Simulation summary

binary-encounter-Bethe (BEB) theory on Hartree-Fock orbitals with an ωB97M-V threshold run on gaseous GaH(OMe), name: hydrido(methoxo)gallium (remark: not checked against measurements) finished: maximum total ionisation cross section by electron impact = 7.79 Å², position of the maximum in the electron ionisation cross-section = 80 eV
binary-encounter-Bethe (BEB) theory on Hartree-Fock orbitals with an ωB97M-V threshold run on gaseous BH2(OMe), name: methoxyborane (remark: not checked against measurements) finished: maximum total ionisation cross section by electron impact = 6.60 Å², position of the maximum in the electron ionisation cross-section = 82 eV
binary-encounter-Bethe (BEB) theory on Hartree-Fock orbitals with an ωB97M-V threshold run on gaseous SnH2(OMe)2, name: dihydridodimethoxotin (remark: not checked against measurements) finished: maximum total ionisation cross section by electron impact = 13.1 Å², position of the maximum in the electron ionisation cross-section = 78 eV
binary-encounter-Bethe (BEB) theory on Hartree-Fock orbitals with an ωB97M-V threshold run on gaseous GeH3(iPr), name: isopropylgermane (remark: not checked against measurements) finished: maximum total ionisation cross section by electron impact = 12.6 Å², position of the maximum in the electron ionisation cross-section = 69 eV
binary-encounter-Bethe (BEB) theory on Hartree-Fock orbitals with an ωB97M-V threshold run on gaseous CuCp(OH2), name: aqua(cyclopentadienyl)copper (remark: not checked against measurements; Hartree-Fock's electronic state may differ from DFT's) finished: maximum total ionisation cross section by electron impact = 16.9 Å², position of the maximum in the electron ionisation cross-section = 83 eV
binary-encounter-Bethe (BEB) theory on Hartree-Fock orbitals with an ωB97M-V threshold run on gaseous SnMe(OH), name: hydroxo(methyl)tin (remark: not checked against measurements) finished: maximum total ionisation cross section by electron impact = 8.91 Å², position of the maximum in the electron ionisation cross-section = 68 eV
binary-encounter-Bethe (BEB) theory on Hartree-Fock orbitals with an ωB97M-V threshold run on gaseous Ir(SiH3)(CO)4, name: tetracarbonyl(silyl)iridium (remark: not checked against measurements; Hartree-Fock's electronic state may differ from DFT's) finished: maximum total ionisation cross section by electron impact = 19.0 Å², position of the maximum in the electron ionisation cross-section = 86 eV
binary-encounter-Bethe (BEB) theory on Hartree-Fock orbitals with an ωB97M-V threshold run on gaseous PhCHO, name: benzaldehyde finished: maximum total ionisation cross section by electron impact = 14.9 Å²